Simulation summary

* La2Th2O7 in P-4m2: DFT-r2SCAN density of states effective mass for electrons 0.95 mₑ, electron effective density of states (Nc) at 300 K 2.3e+19 cm^-3, energy difference between the first and second conduction bands 1.24 eV, mh* 4.1 mₑ, hole DOS effective mass 11 mₑ, valence band effective density of states Nv at 300 K 9.5e+20 cm^-3
* Tl4YNp3Se8 in R-3m: r²SCAN+rVV10 density of states effective mass for electrons 1.1 mₑ, electron effective density of states (Nc) at 300 K 2.8e+19 cm^-3, energy separation to the next conduction band of the same spin 0.01 eV, energy separation to the opposite-spin conduction band minimum 0.35 eV, mh* 0.98 mₑ, hole DOS effective mass 1.4 mₑ
* K2NaVF6 in R-3m, rhombohedral: r²SCAN+U density of states effective mass for electrons 10 mₑ, electron effective density of states (Nc) at 300 K 8.2e+20 cm^-3, energy separation to the next conduction band of the same spin 2.15 eV, energy separation to the opposite-spin conduction band minimum 1.24 eV, mh* 23 mₑ, hole DOS effective mass 15 mₑ
* Rb2NaHgF6 in I4/mmm, tetragonal: DFT-r2SCAN density of states effective mass for electrons 1.8 mₑ, electron effective density of states (Nc) at 300 K 6e+19 cm^-3, energy separation to the opposite-spin conduction band minimum 4.06 eV, mh* 5.9 mₑ, hole DOS effective mass 5.0 mₑ, valence band effective density of states Nv at 300 K 2.8e+20 cm^-3